Calculated properties

Compound  Symmetry  Functional  Result
tetragonal zinc fluoride  -  r2SCAN  hydrolysis reaction energy ΔE for HF generation 0.24 eV per H₂O
NbMoSe2I2  Imm2  r2SCAN+rVV10  maximum local magnetic moment 0.41 μB; μ_0M_s 0.00 T; min(E$_{non}$-FM) − E$_{FM}$ -1 meV per magnetic atom
CaInGaAs2  P-3m1  PBE  formation energy from the elements -0.61 eV atom⁻¹
CsCl-type strontium oxide  -  r2SCAN+rVV10  magnetic moment per atom 0.00 μB/atom